Simulation summary

compound	case	method	remark	alloy formation energy referenced to the corresponding Ti2SSe3 and Ti2STe3 sheets [meV atom⁻¹]
S2 Se1 Te5 Ti4	2D slab	PET-MAD-S 1.6 (machine-learned potential)	doubtful: the cell and its end members may not have kept one structure	-1.849